Calculated properties

Ta₂WMo₂ (#69) by DFT (PBE) -> near-Fermi-level density of states (DOS, window half-width ≈ 0.2 eV) 0.538 states/eV per atom
CoNiGeSi (110) surface (#26), thickness t = 8.4 Å by DFT-LDA -> near-Fermi-level density of states (DOS, window half-width ≈ 0.2 eV) 0.561 states/eV per atom
Ti₂CoCu (010) surface (#11), thickness t = 9.0 Å by DFT-LDA -> near-Fermi-level density of states (DOS, window half-width ≈ 0.2 eV) 0.994 states/eV per atom
titanium monosilicide (TiSi) (#65) by DFT-LDA -> near-Fermi-level density of states (DOS, window half-width ≈ 0.2 eV) 0.603 states/eV per atom
ZrTiS2Se2 (Pm) by PBE+D3(BJ) (remark: doubtful) -> near-Fermi-level density of states (DOS, window half-width ≈ 0.2 eV) 0.133 states/eV per atom
tantalum arsenide (TaAs) (#187), (112̄0) facet, thickness t = 11.8 Å by DFT (PBEsol) -> near-Fermi-level density of states (DOS, window half-width ≈ 0.2 eV) 0.386 states/eV per atom
rock-salt scandium nitride (001) surface, thickness t = 20.1 Å by revPBE -> near-Fermi-level density of states (DOS, window half-width ≈ 0.2 eV) 0.016 states/eV per atom
Au3Cd (Pm-3m), (111) surface, 4.9 Å film by DFT (PBE) (remark: doubtful) -> near-Fermi-level density of states (DOS, window half-width ≈ 0.2 eV) 0.535 states/eV per atom
HfTi4N5 (Immm), (001) surface, 15.3 Å film by DFT (PBE) -> near-Fermi-level density of states (DOS, window half-width ≈ 0.2 eV) 0.472 states/eV per atom
MnP-type NiSi (Pnma), (001) surface, 11.0 Å film by DFT (PBEsol) -> near-Fermi-level density of states (DOS, window half-width ≈ 0.2 eV) 0.386 states/eV per atom
Pt₂GeSi (010) surface (#11), thickness t = 3.7 Å by DFT (PBEsol) -> near-Fermi-level density of states (DOS, window half-width ≈ 0.2 eV) 0.628 states/eV per atom
WNb, (100) film, film thickness ~10 Å by DFT (PBE) -> near-Fermi-level density of states (DOS, window half-width ≈ 0.2 eV) 1.205 states/eV per atom
BaCu (P63/mmc) by PBE+D3(BJ) -> near-Fermi-level density of states (DOS, window half-width ≈ 0.2 eV) 0.599 states/eV per atom
L10 NiFe (101) surface, thickness t = 10.1 Å by DFT (r2SCAN) -> near-Fermi-level density of states (DOS, window half-width ≈ 0.2 eV) 0.681 states/eV per atom, near-EF spin polarization -59.55 %, largest local spin magnetic moment μ_spin 3.068 μ_B
niobium diselenide (NbSe₂) (#194), sheet, 1 monolayer by DFT (r2SCAN) -> near-Fermi-level density of states (DOS, window half-width ≈ 0.2 eV) 0.670 states/eV per atom
orthorhombic dimolybdenum carbide (010) surface, thickness t = 9.1 Å by DFT (PBE) -> near-Fermi-level density of states (DOS, window half-width ≈ 0.2 eV) 0.712 states/eV per atom